DFT results

Tricarbonyl(trimethylenemethane)ruthenium adsorbed on a full inhibitor layer of acetic acid (bound by AcOH → C2H3O* + O* + ½ H2; 3.9 per nm²) on bare Mo(110) (1.54 nm² cell) was studied in r²SCAN+rVV10 (remark: the inhibitors move aside, over an unknown barrier), where its nearest-neighbor distance from the molecule's C to surface Mo equals 2.92 angstrom, its precursor Ru height above the top non-hydrogen atom of the undisturbed layer equals 1.9 angstrom and its net QTAIM (Bader) charge of the adsorbed species equals -0.02 e.